Simulation summary

DFT (r2SCAN) gives Au1 Ba1 Y1 [#129] (remark: metallic, and in good metals electrons carry most of the heat) a B/G ratio of 3.76, a longitudinal elastic wave velocity (vl) of 2.63 km s⁻¹, a transverse speed of sound of 1.16 km s⁻¹, a mean sound speed of 1.31 km s⁻¹, a T_Debye of 121 K and a κ_min of 0.26 W/m·K. DFT (r2SCAN) gives Cu4 Zn1 [#87] (remark: metallic, and in good metals electrons carry most of the heat) a B/G ratio of 2.99, a longitudinal elastic wave velocity (vl) of 4.94 km s⁻¹, a transverse speed of sound of 2.38 km s⁻¹, a mean sound speed of 2.67 km s⁻¹, a T_Debye of 349 K and a κ_min of 1.0 W/m·K. DFT (r2SCAN) gives CsIO4 [Pnma] a B/G ratio of 2.25, a longitudinal elastic wave velocity (vl) of 2.51 km s⁻¹, a transverse speed of sound of 1.33 km s⁻¹, a mean sound speed of 1.48 km s⁻¹, a T_Debye of 160 K and a κ_min of 0.38 W/m·K. DFT (r2SCAN) gives Cu4 Pd1 Zr1 [#216] (remark: metallic, and in good metals electrons carry most of the heat) a B/G ratio of 2.44, a longitudinal elastic wave velocity (vl) of 5.30 km s⁻¹, a transverse speed of sound of 2.73 km s⁻¹, a mean sound speed of 3.05 km s⁻¹, a T_Debye of 382 K and a κ_min of 1.1 W/m·K. r2SCAN+rVV10 predicts that C16H18N2O9 [#1] has a B/G ratio of 2.34, a longitudinal elastic wave velocity (vl) of 4.12 km s⁻¹, a transverse speed of sound of 2.15 km s⁻¹, a mean sound speed of 2.40 km s⁻¹, a T_Debye of 346 K and a κ_min of 1.1 W/m·K. DFT (r2SCAN) predicts that B4 Co5 Sc2 [#69] (remark: metallic, and in good metals electrons carry most of the heat) has a B/G ratio of 1.75, a longitudinal elastic wave velocity (vl) of 7.74 km s⁻¹, a transverse speed of sound of 4.40 km s⁻¹, a mean sound speed of 4.89 km s⁻¹, a T_Debye of 669 K and a κ_min of 1.9 W/m·K. DFT (r2SCAN) gives La3Ir2CuIn3 [P-62m] (remark: metallic, and in good metals electrons carry most of the heat) a B/G ratio of 2.64, a longitudinal elastic wave velocity (vl) of 3.74 km s⁻¹, a transverse speed of sound of 1.88 km s⁻¹, a mean sound speed of 2.11 km s⁻¹, a T_Debye of 220 K and a κ_min of 0.51 W/m·K. DFT (r2SCAN) predicts that Pt1 Si2 Sr1 Zn1 [#119] (remark: metallic, and in good metals electrons carry most of the heat) has a B/G ratio of 1.82, a longitudinal elastic wave velocity (vl) of 4.89 km s⁻¹, a transverse speed of sound of 2.75 km s⁻¹, a mean sound speed of 3.07 km s⁻¹, a T_Debye of 346 K and a κ_min of 0.83 W/m·K. r2SCAN+rVV10 predicts that Bi2 Sr1 Zr1 [#166] (remark: metallic, and in good metals electrons carry most of the heat) has a B/G ratio of 1.78, a longitudinal elastic wave velocity (vl) of 3.42 km s⁻¹, a transverse speed of sound of 1.94 km s⁻¹, a mean sound speed of 2.15 km s⁻¹, a T_Debye of 203 K and a κ_min of 0.41 W/m·K. DFT (r2SCAN) gives CaLa2HfP4 [P2/m] (remark: metallic, and in good metals electrons carry most of the heat) a B/G ratio of 1.58, a longitudinal elastic wave velocity (vl) of 5.34 km s⁻¹, a transverse speed of sound of 3.13 km s⁻¹, a mean sound speed of 3.47 km s⁻¹, a T_Debye of 358 K and a κ_min of 0.77 W/m·K. DFT (r2SCAN) predicts that Al8 Hf3 W1 [#160] (remark: metallic, and in good metals electrons carry most of the heat) has a B/G ratio of 1.40, a longitudinal elastic wave velocity (vl) of 5.85 km s⁻¹, a transverse speed of sound of 3.54 km s⁻¹, a mean sound speed of 3.91 km s⁻¹, a T_Debye of 458 K and a κ_min of 1.1 W/m·K. DFT (r2SCAN) predicts that barium indate [#12] has a B/G ratio of 2.06, a longitudinal elastic wave velocity (vl) of 4.60 km s⁻¹, a transverse speed of sound of 2.50 km s⁻¹, a mean sound speed of 2.79 km s⁻¹, a T_Debye of 322 K and a κ_min of 0.80 W/m·K. DFT (r2SCAN) predicts that Au2 In1 La1 [#59] (remark: metallic, and in good metals electrons carry most of the heat) has a B/G ratio of 6.35, a longitudinal elastic wave velocity (vl) of 2.84 km s⁻¹, a transverse speed of sound of 1.03 km s⁻¹, a mean sound speed of 1.17 km s⁻¹, a T_Debye of 121 K and a κ_min of 0.33 W/m·K. DFT (r2SCAN) gives Ag7 Nb1 S6 [#7] a B/G ratio of 2.69, a longitudinal elastic wave velocity (vl) of 2.71 km s⁻¹, a transverse speed of sound of 1.35 km s⁻¹, a mean sound speed of 1.52 km s⁻¹, a T_Debye of 163 K and a κ_min of 0.39 W/m·K. DFT (r2SCAN) gives B8 Cr3 V3 [#25] (remark: metallic, and in good metals electrons carry most of the heat) a B/G ratio of 1.14, a longitudinal elastic wave velocity (vl) of 10.2 km s⁻¹, a transverse speed of sound of 6.49 km s⁻¹, a mean sound speed of 7.14 km s⁻¹, a T_Debye of 1054 K and a κ_min of 3.2 W/m·K. DFT (r2SCAN) predicts that Sr3Pd2Sn7 [Cmmm] (remark: metallic, and in good metals electrons carry most of the heat) has a B/G ratio of 2.21, a longitudinal elastic wave velocity (vl) of 3.66 km s⁻¹, a transverse speed of sound of 1.94 km s⁻¹, a mean sound speed of 2.17 km s⁻¹, a T_Debye of 215 K and a κ_min of 0.47 W/m·K. DFT (r2SCAN) gives Au2 P2 Sb1 [#12] (remark: metallic, and in good metals electrons carry most of the heat) a B/G ratio of 2.51, a longitudinal elastic wave velocity (vl) of 3.78 km s⁻¹, a transverse speed of sound of 1.93 km s⁻¹, a mean sound speed of 2.16 km s⁻¹, a T_Debye of 231 K and a κ_min of 0.55 W/m·K. DFT (r2SCAN) predicts that FeAl5 [Pmma] (remark: metallic, and in good metals electrons carry most of the heat) has a B/G ratio of 1.75, a longitudinal elastic wave velocity (vl) of 6.68 km s⁻¹, a transverse speed of sound of 3.81 km s⁻¹, a mean sound speed of 4.23 km s⁻¹, a T_Debye of 510 K and a κ_min of 1.3 W/m·K. DFT (r2SCAN) predicts that FeCo2PdN [P4/mmm] (remark: metallic, and in good metals electrons carry most of the heat) has a B/G ratio of 2.16, a longitudinal elastic wave velocity (vl) of 6.22 km s⁻¹, a transverse speed of sound of 3.33 km s⁻¹, a mean sound speed of 3.72 km s⁻¹, a T_Debye of 497 K and a κ_min of 1.4 W/m·K. DFT (r2SCAN) predicts that Zn4Ga3Al [C2/m] (remark: metallic, and in good metals electrons carry most of the heat) has a B/G ratio of 2.49, a longitudinal elastic wave velocity (vl) of 4.15 km s⁻¹, a transverse speed of sound of 2.12 km s⁻¹, a mean sound speed of 2.38 km s⁻¹, a T_Debye of 275 K and a κ_min of 0.71 W/m·K. DFT (r2SCAN) predicts that C1 Gd1 Ru2 Si1 [#63] (remark: metallic, and in good metals electrons carry most of the heat) has a B/G ratio of 2.29, a longitudinal elastic wave velocity (vl) of 5.89 km s⁻¹, a transverse speed of sound of 3.09 km s⁻¹, a mean sound speed of 3.46 km s⁻¹, a T_Debye of 417 K and a κ_min of 1.1 W/m·K. DFT (r2SCAN) gives Ba1 Fe1 Nd2 S5 [#140] a B/G ratio of 1.76, a longitudinal elastic wave velocity (vl) of 4.81 km s⁻¹, a transverse speed of sound of 2.73 km s⁻¹, a mean sound speed of 3.04 km s⁻¹, a T_Debye of 317 K and a κ_min of 0.70 W/m·K. r2SCAN+rVV10 gives RbC6HO4Cl2·2H2O [#14] a B/G ratio of 2.26, a longitudinal elastic wave velocity (vl) of 3.90 km s⁻¹, a transverse speed of sound of 2.06 km s⁻¹, a mean sound speed of 2.30 km s⁻¹, a T_Debye of 301 K and a κ_min of 0.86 W/m·K. r2SCAN+U predicts that MgMn3CrO8 [Cm] has a B/G ratio of 2.14, a longitudinal elastic wave velocity (vl) of 7.26 km s⁻¹, a transverse speed of sound of 3.89 km s⁻¹, a mean sound speed of 4.35 km s⁻¹, a T_Debye of 583 K and a κ_min of 1.7 W/m·K. DFT (r2SCAN) predicts that Ca2MnPt4Si3 [P-4m2] (remark: metallic, and in good metals electrons carry most of the heat) has a B/G ratio of 4.61, a longitudinal elastic wave velocity (vl) of 4.24 km s⁻¹, a transverse speed of sound of 1.74 km s⁻¹, a mean sound speed of 1.97 km s⁻¹, a T_Debye of 225 K and a κ_min of 0.63 W/m·K. DFT (r2SCAN) gives F6 Ir1 La1 [#225] a B/G ratio of 3.18, a longitudinal elastic wave velocity (vl) of 5.13 km s⁻¹, a transverse speed of sound of 2.41 km s⁻¹, a mean sound speed of 2.72 km s⁻¹, a T_Debye of 297 K and a κ_min of 0.75 W/m·K. DFT (r2SCAN) predicts that Ga4 Mg1 Y1 [#71] (remark: metallic, and in good metals electrons carry most of the heat) has a B/G ratio of 1.40, a longitudinal elastic wave velocity (vl) of 4.93 km s⁻¹, a transverse speed of sound of 2.98 km s⁻¹, a mean sound speed of 3.29 km s⁻¹, a T_Debye of 367 K and a κ_min of 0.85 W/m·K. r2SCAN+rVV10 gives P2 Sb1 Y4 [#63] (remark: metallic, and in good metals electrons carry most of the heat) a B/G ratio of 1.82, a longitudinal elastic wave velocity (vl) of 5.22 km s⁻¹, a transverse speed of sound of 2.94 km s⁻¹, a mean sound speed of 3.27 km s⁻¹, a T_Debye of 329 K and a κ_min of 0.71 W/m·K. r2SCAN+rVV10 gives Si1 Te4 V4 [#55] a B/G ratio of 1.45, a longitudinal elastic wave velocity (vl) of 2.98 km s⁻¹, a transverse speed of sound of 1.78 km s⁻¹, a mean sound speed of 1.97 km s⁻¹, a T_Debye of 206 K and a κ_min of 0.45 W/m·K. DFT (r2SCAN) gives Ti3Ru4Zn [P4/mmm] (remark: metallic, and in good metals electrons carry most of the heat) a B/G ratio of 2.11, a longitudinal elastic wave velocity (vl) of 6.33 km s⁻¹, a transverse speed of sound of 3.41 km s⁻¹, a mean sound speed of 3.81 km s⁻¹, a T_Debye of 469 K and a κ_min of 1.3 W/m·K. r2SCAN+U predicts that BiCoO(PO4) [P21/c] has a B/G ratio of 1.99, a longitudinal elastic wave velocity (vl) of 4.93 km s⁻¹, a transverse speed of sound of 2.70 km s⁻¹, a mean sound speed of 3.01 km s⁻¹, a T_Debye of 383 K and a κ_min of 1.0 W/m·K. DFT (r2SCAN) predicts that silver(I) dichromate [#12] has a B/G ratio of 3.36, a longitudinal elastic wave velocity (vl) of 4.05 km s⁻¹, a transverse speed of sound of 1.87 km s⁻¹, a mean sound speed of 2.11 km s⁻¹, a T_Debye of 258 K and a κ_min of 0.73 W/m·K.